crystal, symmetry, theory, E_form [eV atom⁻¹], measured
CoZn7, No. 225, r2SCAN, 0.01, -
Ti2FeIr2CuGa2, P-4m2, r2SCAN, -0.60, -
Sc4RuGa12, No. 229, r2SCAN, -0.53, -
La2TiAu3Ge4, No. 115, r2SCAN, -0.67, -
BiAuTe2, R-3m, r2SCAN+rVV10, -0.09, -
CsAsTeO6, No. 149, r2SCAN, -1.40, -
SrNiPt, No. 187, r2SCAN, -0.50, -
TlBi2Br7, No. 2, r2SCAN+rVV10, -0.84, -
ThZnAsN, No. 166, r2SCAN, -1.32, -
PtAuIn2, No. 164, r2SCAN, -0.47, -
CePtSn, No. 189, r2SCAN, -1.12, -
TlAcI4, C2/m, r2SCAN+rVV10, -1.38, -
Sr6NiPd, No. 163, r2SCAN, -0.15, -
AgCuF5, No. 2, r2SCAN+U, -1.49, -
RbLi(NO3)2, No. 15, r2SCAN, -1.01, -
La2Au3SnGe4, No. 115, r2SCAN, -0.52, -
bismuth sesquioxide (Bi2O3), No. 60, r2SCAN, -1.28, "Bi2O3 (monoclinic, P21/c): formation enthalpy = -574 kJ/mol, or -1.19 eV/atom (298 K)"
La2MgZn2, No. 127, r2SCAN, -0.26, -
C12H12I2N2Zn, No. 15, r2SCAN+rVV10, -0.14, -
Cs2K2Au2O, No. 12, r2SCAN, -0.64, -
RhAsCl2, P3m1, r2SCAN+rVV10, -0.81, -
Ca2RuPt3Ge4, No. 115, r2SCAN, -0.80, -
C15H12O7, P-1, r2SCAN+rVV10, -0.38, -
Hf4CuSi, No. 124, r2SCAN, -0.42, -